Simulation summary

RhCaP in I4_1md | PET-MAD-S 1.6 (machine-learned potential) | minimum optical phonon frequency ω_min at the Γ point (imaginary modes negative): 99.06 cm^-1
GaCsS3 in P2_1/c, Ge on the Ga site, 1 out of 8 | GW (G0W0@r2SCAN) | theoretical energy separation between the highest filled and lowest empty states: 1.830 eV
RuBa3NaO6 in R-3c, Y on the Ba site, 1 out of 12 | PBEsol (remark: not the ground state) | cell spin magnetic moment: 11 μ_B | largest local spin magnetic moment μ_spin: 1.500 μ_B
Co3Sc2Si (10-10) in P6_3/mmc, thickness t = 4.3 Å | HSE06 (remark: doubtful) | WF: 3.26 eV